Calculated properties

tetragonal strontium molybdate(VI), uniaxial [001] strain of +3%, laterally clamped by PET-MAD-S 1.6 (machine-learned potential) => energy relative to the unstrained cell 4.028 meV/atom, uniaxial stress, positive in tension 2.893 GPa
Hf4ZrS10, sheet, +3% uniaxial strain in its plane, at right angles to a shortest lattice vector by PET-MAD-S 1.6 (machine-learned potential) => energy relative to the unstrained cell 7.653 meV/atom, uniaxial stress, positive in tension 2.089 N/m
orthorhombic silicon(IV) selenide, +3% (100) biaxial strain, out-of-plane dimension fixed by PET-OMat-S+D3(BJ) (machine-learned potential) => energy relative to the unstrained cell 8.392 meV/atom, mean in-plane stress, positive in tension 1.528 GPa
B20 cobalt monosilicide (space group P2$_{1}$3, no. 198), +1.5% equibiaxial strain in (111) by GFN1-xTB (tight binding) => energy relative to the unstrained cell 4.306 meV/atom, mean in-plane stress, positive in tension 3.925 GPa
rhombohedral TaWMoN$_{3}$ (space group R3, no. 146), +4.5% equibiaxial strain in (0001) by PET-MAD-S 1.6 (machine-learned potential) => energy relative to the unstrained cell 72.30 meV/atom, mean in-plane stress, positive in tension 24.42 GPa
HfSnS$_{2}$Se$_{2}$, two-dimensional structure, +1.5% in-plane uniaxial strain perpendicular to the shortest lattice vector by GGA-PBE => energy relative to the unstrained cell 1.263 meV/atom, uniaxial stress, positive in tension 0.698 N/m
trigonal CsBiRe$_{2}$O$_{8}$ (space group P-3m1, no. 164), +3% (0001) biaxial strain, out-of-plane dimension fixed by PET-OMAD-S (machine-learned potential) => energy relative to the unstrained cell 5.513 meV/atom, mean in-plane stress, positive in tension 1.242 GPa
R8 Si (space group R-3), +0.5% uniaxial strain along [0001] by SCC-DFTB (tight binding) => energy relative to the unstrained cell 0.178 meV/atom, uniaxial stress, positive in tension 0.606 GPa
trigonal caesium antimony bromide (space group P-3m1, no. 164), +1% axial strain in the [1-100] direction by MACE-MPA-0+D3(BJ) (machine-learned potential) => energy relative to the unstrained cell 0.187 meV/atom, uniaxial stress, positive in tension 0.164 GPa
zinc-blende indium monoarsenide, +0.75% axial strain in the [111] direction by GFN1-xTB (tight binding) => energy relative to the unstrained cell 0.241 meV/atom, uniaxial stress, positive in tension 0.394 GPa
rhombohedral ZnHgSSe (space group R3m, no. 160), +1% equibiaxial strain in (0001) by PET-OMAD-S+D3(BJ) (machine-learned potential) => energy relative to the unstrained cell 1.529 meV/atom, mean in-plane stress, positive in tension 1.048 GPa
tetragonal ordered WGe$_{0.5}$Si$_{1.5}$ (space group I4$_{1}$md, no. 109), +1% axial strain in the [001] direction by MACE-MPA-0 (machine-learned potential) => energy relative to the unstrained cell 2.146 meV/atom, uniaxial stress, positive in tension 4.889 GPa